AgCuAuI2Br2 [Ama2] by DFT (r2SCAN) -> formation enthalpy -0.32 eV/atom